compound & symmetry & experiment & method & calculated largest E_g near the Fermi energy [eV] & calculated energy gap between occupied and unoccupied states [eV] \\
\hline
hexagonal InGaO3 & P63/mmc & InGaO3 (β-Ga2O3 type, C2/m): band gap = 3.3 eV (approximate) & DD-PBE0 & 3.635 & 3.635 \\